Calculated properties

Q: What does r²SCAN on HSE06 geometries give for N on O's site next to Sn on Hf's site in monoclinic HfO2 (space group P21/c) (charge 0, spin 1/2, on the O site with 3 Hf at a mean 2.08 Å, about C1 symmetry, nucleus: O with 4 Hf at 2.13 to 2.25 Å, 2.98 Å from the atom with the most spin) (remark: this charge is never the stable one; in a test radical the isotropic part was over 25% off the all-electron value)?
A: The a_iso(¹⁷O) is -5.22 MHz and the A_dip(¹⁷O) (A∥ = A_iso + 2A_dip) is -2.54 MHz.